First-principles data

When NbSi5C3Ge3 (P3m1) is calculated with DFT (PBE), the electronic density of states near the Fermi level (within about 0.4 eV) is 0.290 states/eV per atom.